Crystal; Symmetry; System; Method; Workfunction [eV]
Li2La2Si3; Cmcm, no. 63; (001) surface plane; r2SCAN; 3.62
Sr3Cu4Zn4; Immm; (112) surface; r2SCAN; 3.16
Sn5SbTe4; R-3m; (10-17) surface; r²SCAN+rVV10; 4.50
Li3MgAu2; C2/m, no. 12; (010) surface plane; r2SCAN; 3.24
Nb5Si3B; P63/mcm, no. 193; (0001) surface plane; r2SCAN; 3.50
ZrNbN; P4/nmm, no. 129; (001) surface plane; r2SCAN; 2.96
Ca3ZnAl; Cmcm, no. 63; (102) surface plane; r²SCAN+rVV10; 2.89
Ta5Al3C; P63/mcm, no. 193; (10-10) surface plane; r2SCAN; 4.56
MnOs3; P63/mmc, no. 194; (10-10) surface plane; r2SCAN; 4.77
Fe2Ir; Cmcm, no. 63; (010) surface plane; r2SCAN; 5.01
NiAl2; I4/mmm, no. 139; (213) surface plane, spin polarisation off; r2SCAN; 4.30
CsCl-type HfRh; -; (210) surface plane; r2SCAN; 3.80